Compound; Space group; Theory; HSE06-calculated refractive-index anisotropy Δn; HSE06 refractive index
Ag3GaO8P2; C2/m; HSE06, on the structure from r2SCAN, of the electrons alone, at long wavelengths; 0.041; 1.865
BaO3Sn2; C2/c; HSE06, on the structure from r2SCAN+rVV10, of the electrons alone, at long wavelengths; 0.143; 2.294
HfO4Sn; P2/c; HSE06, on the structure from r2SCAN, of the electrons alone, at long wavelengths; 0.052; 2.004
pseudocubic P4Si3; P-43m; HSE06, on the structure from r2SCAN, of the electrons alone, at long wavelengths; 0.000; 3.276